Q: What does HISS give for amorphous indium gallium oxide (2:1 In:Ga) with one O replaced by N (at an O site originally bonded to Ga at 1.85 Å, In at 2.17 Å, In at 2.18 Å, Ga at 2.23 Å) (remark: a learned potential made the glass; not checked against measurements, and a related check on crystals missed; a single hole may be bound too weakly; one site in one model)?
A: The U_eff is 0.08 eV.

Task: estimate the r2SCAN result for a complex of H in an interstitial position and the O self-interstitial in m-HfO2 (charge -1, C1 symmetry, local vibrational mode: the 2nd highest of 3, a bend or wag of H across its bond to O).
Answer: isotopic shift in harmonic frequency when the defect's ¹⁶O is replaced by ¹⁸O -1.7 cm-1

Q: What does r²SCAN-D4//ωB97X-D3(BJ) give for the gas-phase dissociative electron attachment e⁻ + MoCp2(NH2)2 → MoCp2(NH2)⁻ + NH2 (remark: not checked against measurements)?
A: The thermochemical reaction threshold ΔE(0 K) is 1.46 eV.

Task: estimate the r2SCAN result for an O vacancy close to the interface of a HfO2/SiO2 gate stack on Si0.75Ge0.25(001) biaxially strained to match Si (0.1 Å into the amorphous SiO2 from interface 1, the upper (001) face of Si0.75Ge0.25 against SiO2) (remark: one site in one model; one charge is only metastable; the same calculation in HSE06 missed its lab check).
Answer: trap energy E_T − E_V for the 0/-1 transition, with respect to the Si0.75Ge0.25 valence band 2.49 eV, trap energy E_T − E_V for the 0/-2 transition, with respect to the Si0.75Ge0.25 valence band 1.74 eV and trap energy E_T − E_V for the -1/-2 transition, with respect to the Si0.75Ge0.25 valence band 1.00 eV

Q: What does RPBE//rev-vdW-DF2 give for IrF4* on Ir(111) (remark: the same calculation in rev-vdW-DF2 missed its lab check)?
A: The adsorption energy (negative values indicate binding) is -1.31 eV and the formation energy (reference species: Ir(s), HF(g), H2(g)) is 3.05 eV.

Q: What does transition-state theory on r²SCAN+rVV10 give for the reaction Ru(EtCp)2 → C14H17Ru* + H* (by C-H scission, and then H2O leaves to the gas; Ru(EtCp)2 = bis(ethylcyclopentadienyl)ruthenium) at a full inhibitor layer of aniline (bound by aniline + OH* → C6H6N* + H2O; 3.6 per nm²), less one molecule per cell, on wz-CoO(0001) with 5.7 bridging OH nm⁻², as a model of the native oxide on cobalt (1.40 nm² cell, gas at 10 Pa) (remark: not checked against measurements; an unconfirmed saddle; other bonds change too; the reference layer relaxed to a lower form; with estimated vibrations)?
A: The log10(net TOF / s⁻¹) at 150 °C, without competing reactions is -20.4, the log10(net TOF / s⁻¹) at 250 °C, without competing reactions is -16.0 and the log10(net TOF / s⁻¹) at 350 °C, without competing reactions is -12.9.

Q: What does r²SCAN+rVV10 give for the reaction Hf(NEtMe)4 → C12H31HfN4* + H* (by C-H scission; Hf(NEtMe)4 = tetrakis(ethylmethylamido)hafnium) at a full inhibitor layer of trimethoxy(propyl)silane (bound by Si(nPr)(OMe)3 → SiC5H13O2* + CH2O* + ½ H2; 2.0 per nm²) on W (110), bare (1.48 nm² cell) (remark: an unconfirmed saddle; the inhibitors move aside, over an unknown barrier)?
A: The reacting C–H bond distance at the saddle point is 1.74 angstrom, the reacting H–W bond distance at the saddle point is 2.05 angstrom and the reacting C–W bond distance at the saddle point is 3.31 angstrom.

Q: What does LAK ΔSCF on r²SCAN geometries give for a Zn atom (neighbours O at 2.02, 2.14, 2.19 and 2.29 Å; H at 1.64 Å; nearest metal Ga at 2.91 Å; 1.64 Å from the defect) at an O vacancy holding one H (charge -1; as H on metal; the missing O was bonded to 2 Ga and 1 Zn; nearest metals Ga at 1.2 Å, Ga at 1.8 Å, Zn at 2.5 Å, Ga at 3.3 Å and Ga at 3.3 Å) in gallium zinc oxide (amorphous, 5 Ga per 1 Zn) (remark: not checked against measurements; a learned potential made the glass; metals trap two of the electrons, and in HSE06 such forms are almost never as stable as charge +1; without the cell's charged background, about 0.2 eV higher per unit of positive charge)?
A: The Zn 2p core-level shift (CLS) from the mean Zn binding energy in the pristine film is 0.23 eV.

Task: estimate the r²SCAN+rVV10 result for Rh substitutional at the Mo site of freestanding single-layer 2H-MoS2 (remark: a lower bound, as the guest's own compounds aren't counted; not checked against measurements).
Answer: energy of formation when neutral, molybdenum-rich, taking rhodium from its fcc crystal 4.07 eV and energy of formation when neutral, sulfur-rich, taking rhodium from its fcc crystal 1.29 eV

Q: What does ωB97M-V//r²SCAN+rVV10 give for the reaction Ag(acac)* → Ag vacancy + Ag(acac)(g) at a top Ag atom (originally bonded to 4 Cl) on AgCl(100) surface (1.81 nm² cell) (remark: not checked against measurements; the whole slab distorted, so it may not be the real surface)?
A: The energy to desorb the etch product is 2.72 eV.

Q: What does r²SCAN-D4//ωB97X-D3(BJ) give for gaseous InH(NH2) (name: amidohydridoindium) (remark: not checked against measurements; a structure keeps a stray imaginary mode)?
A: The adiabatic ionization energy is 6.73 eV, the adiabatic electron affinity E_ea is 1.45 eV and the anion vertical detachment energy is 1.69 eV.

Q: What does r2SCAN give for interstitial H in amorphous In-Zn oxide (In:Zn = 1:5) (charge -1, with H bonded to In at 1.77 Å, and 2.62 Å from the nearest O) (remark: a learned potential made the glass; this method's wavenumbers just missed their lab check)?
A: The harmonic ν_max of H is 1572 cm-1 and the H Bader charge is -0.40 e.

Task: estimate the PBEsol on HSE06 geometries result for a vacant O site in zircon-type HfSiO4 (charge -1, spin 1/2, about Cs symmetry, nucleus: Si with 4 O at 1.59 to 1.64 Å, 3.16 Å from the atom with the most spin) (remark: this charge is never the stable one).
Answer: net spin within the atom's Voronoi cell 0.009 electrons

Task: estimate the rev-vdW-DF2//r²SCAN+rVV10 result for the reaction MoO2Cl2 → MoO2Cl* + Cl* on bare Pt(111) (1.07 nm² cell) (remark: r2SCAN+rVV10 missed its lab check on barriers; a higher saddle may lie on the way; a lower path may exist; its electronic state is in doubt).
Answer: ΔE‡ relative to the separated reactants -1.09 eV

Task: estimate the PBEsol + a wind-force scattering model result for the W solute–vacancy exchange jump into a neighboring Al site of cubic Al in No. 225 (2.83 Å jump with fractional vector 0, 0.5, 0.5) (remark: the same calculation in r2SCAN missed its lab check).
Answer: K (= Z*_w·ρ, j ∥ jump direction, negative along the electron flow) -1502 μΩ·cm

Task: estimate the r²SCAN+rVV10 result for calcium- and tantalum-codoped wurtzite GaN, with 8.33% and 4.17% of cation sites occupied, respectively (stress-free, one quasi-random Ga42Ca4Ta2N48 cell) (remark: not checked against measurements).
Answer: clamped static relative permittivity perpendicular to the c axis 10.21 and c-axis static dielectric constant, strain-clamped 11.36

Q: What does optB88-vdW//rev-vdW-DF2 give for the reaction Mo((CH3)3CN)N* → Mo((CH3)3CN)* + N* on Mo/N-terminated β-Mo2N(001) (remark: this method puts whole depositions too far uphill; the program warned about an electronic state)?
A: The surface reaction energy ΔE, each adsorbate in its own cell is 0.38 eV.

Task: estimate the HSE06 on r²SCAN geometries result for an O atom (bonded to 2 In and 2 Ga at 1.85 to 2.43 Å) in amorphous In-Ga-Zn-O (In:Ga:Zn = 2:1:1) (defect-free, quenched sample 7) (remark: such values missed their lab check; a learned potential made the glass).
Answer: ¹⁷O quadrupolar coupling constant C_Q -3.41 MHz

Task: estimate the harmonic transition-state theory on rev-vdW-DF2 result for the reaction Ir(Me-amd)(CO)* → Ir(CO)* + Me-amd* on Al/Ir-terminated IrAl(110) (Me-amd: N,N'-dimethylacetamidinate) (remark: this method missed its lab check on barriers).
Answer: log10 of the forward rate coefficient in s⁻¹ at 200 °C 7.7, log10 of the forward rate coefficient in s⁻¹ at 300 °C 8.6, log10 of the forward rate coefficient in s⁻¹ at 400 °C 9.2 and base-10 logarithm of the per-site reverse rate constant in s⁻¹ at 300 °C and unit coverages 11.9

Task: estimate the r2SCAN result for BAs in F-43m (in tension along [100], other stresses relaxed).
Answer: minimum eigenvalue of the acoustic tensor at 27.5% tensile strain 4.8 GPa

Q: What does PBEsol on r²SCAN geometries give for vacancy-assisted Al migration in hexagonal MoC in No. 187 (on Mo's site, paired with a vacancy of Mo, rich limits set by the pure elements or spontaneous vacancies, ignoring other compounds) (remark: the same calculation in r2SCAN missed its lab check; diffusion in real samples may be far faster)?
A: The Q with thermal equilibrium vacancies (Mo-rich limit) is 8.64 eV and the Q with thermal equilibrium vacancies (C-rich limit) is 8.19 eV.

Q: What does HSE06 give for Zn diffusing interstitially in alpha-quartz SiO2 in No. 154 (path: the lowest for long-range travel along one line, charge 0) (remark: a rival form or path lies close; not checked against measurements)?
A: The lowest eigenvalue of the saddle-point elastic dipole tensor relative to the orientation-averaged ground state (positive for lattice expansion) is -2.2 eV, the middle eigenvalue of ΔP = P_saddle − ⟨P_ground state⟩, with ⟨ ⟩ the average over orientations (positive for lattice expansion) is 1.3 eV and the ΔP_max, largest principal elastic dipole of the transition state after subtracting the orientation-averaged ground-state dipole (positive for dilatation of the crystal) is 5.0 eV.

Task: estimate the ωB97X-D3(BJ) result for gaseous GaMe(hfac)⁺ (singlet, cation of: (hexafluoroacetylacetonato)(methyl)gallium).
Answer: ZPE correction 2.866 eV

Task: estimate the r2SCAN result for wurtzite Al0.67Sc0.33N with Zn on 8.33% of the cation sites and Ti on 8.33% of the cation sites (stress-free, one quasi-random Al24Sc16Ti4Zn4N48 cell).
Answer: c-axis longitudinal acoustic velocity with piezoelectric stiffening 7.99 km s⁻¹

Task: estimate the HSE06 on r²SCAN geometries result for the perfect screw dislocation in GaAs in F-43m (Burgers vector 1/2⟨110⟩, line along ⟨110⟩, core structure: shuffle set, in the middle of a six-membered ring, dipole array with cores 20 Å apart) (remark: this method missed its lab check).
Answer: topmost filled level measured from the top of the bulk valence band, at a bulk gap of 1.36 eV 0.18 eV and energy of the lowest empty state with respect to the top of the bulk valence band, at a bulk energy gap of 1.36 eV 1.06 eV

Task: estimate the r2SCAN result for an In atom (bonded to 5 O at 2.05 to 2.19 Å) in InGaZnO4 (amorphous, low density, 4.75 g/cm³) (defect-free, quenched sample 1) (remark: such values missed their lab check, which had only other elements; a learned potential made the glass).
Answer: ¹¹⁵In NQCC (C_Q) 331 MHz and quadrupolar asymmetry parameter η_Q 0.18

Q: What does PBEsol on HSE06 geometries give for Cu on Si's site in Si2N2O in Cmc21 (charge 0, spin 3/2, about C1 symmetry, nucleus: Si with 1 O at 1.62 Å and 3 N at 1.71 to 1.73 Å, 3.16 Å from the atom with the most spin) (remark: the isotropic part lacks core polarization)?
A: The isotropic hyperfine interaction with the ²⁹Si nucleus is 5.04 MHz and the b(²⁹Si) (A∥ = a + 2b) is -0.43 MHz.

Q: What does r²SCAN ΔSCF on r²SCAN+rVV10 geometries give for a surface N atom (bonded to H and 3 Ti, and to Hf of the adsorbate; 0.1 Å above the adsorbate-free surface's top heavy atom; one of 2 alike) beside the adsorbed product of the step N-H* + HfCl4 → N-HfCl3* + HCl on TiN(111) slab capped by a complete layer of NH in place of the next N plane (coverage 1.08 per nm²) (remark: its lab check passed, but had no case like this; an idealized termination; the product may have lower forms)?
A: The N 1s binding energy (referenced to the Fermi level, calibrated to one measured line) is 397.05 eV, the ΔE_B(N 1s) relative to the substrate line is -0.17 eV, the N 1s initial-state shift vs. the substrate line is -0.72 eV and the final-state (screening) contribution to the N 1s binding energy shift from the substrate line is 0.55 eV.

Q: What does harmonic transition-state theory on RPBE//rev-vdW-DF2 give for the conversion of adsorbed AlI3 and adsorbed ScI3 into adsorbed AlI4 and adsorbed ScI2 on Al/Sc-terminated Al3Sc(111) (remark: the barrier may be too low, as DFT didn't follow the whole path; only an estimate, as no saddle converged)?
A: The log10 of the forward rate coefficient in s⁻¹ per surface site at 200 °C, for unit coverages of the reactants is -2.4, the log10 of the forward rate coefficient in s⁻¹ per surface site at 300 °C, for unit coverages of the reactants is 0.3 and the log10 of the forward rate coefficient in s⁻¹ per surface site at 400 °C, for unit coverages of the reactants is 2.3.

Q: What does PBEsol give for CsCl-type ScAg (r2SCAN structure)?
A: The ρ₀λ product (constant mean free path approximation) is 10.3 ×10⁻¹⁶ Ω m².

Task: estimate the r2SCAN result for Tc replacing Ga in beta-Ga2O3 (on the Ga site with 6 O neighbours at a mean 2.00 Å, net spin 3 μB at charge +1 and 2 μB at charge 0) (remark: the host also self-traps holes; such barriers missed their lab check, and real ones can be far lower).
Answer: hole capture barrier E_b (classical, CCD, initial charge state q = 0) 1.45 eV

Task: estimate the r2SCAN result for an O atom (bonded to 1 In, 1 Ga and 2 Zn; 3.45 Å from the defect) at interstitial H (charge -1; as a hydroxyl; nearest metals Ga at 2.5 Å, Ga at 2.6 Å, Zn at 2.7 Å, Zn at 2.7 Å and Zn at 3.0 Å) in amorphous In-Ga-Zn oxide (In:Ga:Zn = 2:1:2) (remark: such values missed their lab check; a learned potential made the glass; it may ionize in a larger cell; metals trap two of the electrons, and in HSE06 such forms are almost never as stable as charge +1; includes a lasting rearrangement of the glass).
Answer: ¹⁷O quadrupolar coupling constant C_Q -1.51 MHz and quadrupolar asymmetry parameter η_Q 0.71